Simulation summary

We ran r2SCAN shifted to the HSE06 gap on KNaLiPS4 (I-4) and found that its lowest photon energy with direct absorption coefficient α_dir ≥ 1 μm⁻¹ is 4.28 eV, its calculated absorption onset relative to the band gap is 0.48 eV, its lowest photon energy with direct absorption coefficient α_dir ≥ 10 μm⁻¹ is 5.40 eV, its coefficient of direct absorption for 589 nm light is 0.00 per μm and its η_max of an ideal 0.5 μm thick solar cell (direct transitions only) is 0.0 %.
When tetragonal Cs3SrCu2(SCN)7 (I-42m) is calculated with r2SCAN shifted to the HSE06 gap, the lowest photon energy with direct absorption coefficient α_dir ≥ 1 μm⁻¹ is 4.43 eV, the calculated absorption onset relative to the band gap is 0.01 eV, the lowest photon energy with direct absorption coefficient α_dir ≥ 10 μm⁻¹ is 4.72 eV, the coefficient of direct absorption for 589 nm light is 0.00 per μm and the η_max of an ideal 0.5 μm thick solar cell (direct transitions only) is 0.0 %.
We ran r2SCAN+rVV10 shifted to the HSE06 gap on monoclinic TlSO2Cl (P21) and found that its lowest photon energy with direct absorption coefficient α_dir ≥ 1 μm⁻¹ is 3.58 eV, its calculated absorption onset relative to the band gap is 0.08 eV, its lowest photon energy with direct absorption coefficient α_dir ≥ 10 μm⁻¹ is 3.65 eV, its coefficient of direct absorption for 589 nm light is 0.00 per μm and its η_max of an ideal 0.5 μm thick solar cell (direct transitions only) is 0.9 %.
We ran r2SCAN shifted to the HSE06 gap on RbLiCN2 (P2/c) and found that its lowest photon energy with direct absorption coefficient α_dir ≥ 1 μm⁻¹ is 5.26 eV, its calculated absorption onset relative to the band gap is 0.69 eV, its lowest photon energy with direct absorption coefficient α_dir ≥ 10 μm⁻¹ is 5.71 eV, its coefficient of direct absorption for 589 nm light is 0.00 per μm and its η_max of an ideal 0.5 μm thick solar cell (direct transitions only) is 0.0 %.